DFT results

According to optB88-vdW, Fe2Pt3 [R-3m] has a D(E) averaged from about 0.2 eV below to about 0.2 eV above E_F of 1.066 states/eV per atom, a spin polarisation near the Fermi level of -5.81 % and a maximum local spin moment of 2.628 μ_B.
According to r2SCAN, Ga [Fm-3m] has a D(E) averaged from about 0.2 eV below to about 0.2 eV above E_F of 0.372 states/eV per atom, an average v_F of 16.80 10⁵ m/s, an elastic constant C11 of 55.64 GPa, an elastic constant C12 of 59.74 GPa and an elastic constant C44 of 4.93 GPa.
According to LDA (VWN), HfTe2 [P-3m1, no. 164] (pressurized to 2 GPa) has a D(E) averaged from about 0.2 eV below to about 0.2 eV above E_F of 0.322 states/eV per atom and an average v_F of 5.790 10⁵ m/s.
According to rev-vdW-DF2, TaWC2 [R-3m] (+2.4% uniaxial strain along [1-100]) (remark: doubtful: the k-mesh, or the interpolation on it, may be too coarse) has a D(E) averaged from about 0.2 eV below to about 0.2 eV above E_F of 0.390 states/eV per atom.
At the PBEsol level, ordered W0.25Mo0.75 [P2/m, no. 10] (+4.5% strain along [100], no Poisson relaxation) shows a D(E) averaged from about 0.2 eV below to about 0.2 eV above E_F of 0.590 states/eV per atom, an average v_F of 6.741 10⁵ m/s, a strain-induced change in total energy of 37.08 meV atom⁻¹ and a uniaxial stress (+ tensile, − compressive) of 17.12 GPa.
At the r²SCAN+rVV10 level, CoNi3Si4 [R3] shows a D(E) averaged from about 0.2 eV below to about 0.2 eV above E_F of 0.233 states/eV per atom.
According to rSCAN, TiCr2Ge6 [C222, no. 21] has a D(E) averaged from about 0.2 eV below to about 0.2 eV above E_F of 0.433 states/eV per atom, a spin polarisation near the Fermi level of 13.70 % and a maximum local spin moment of 2.227 μ_B.
At the r2SCAN level, hcp Mg [P63/mmc] (at 3 GPa) (remark: doubtful) shows a D(E) averaged from about 0.2 eV below to about 0.2 eV above E_F of 0.316 states/eV per atom.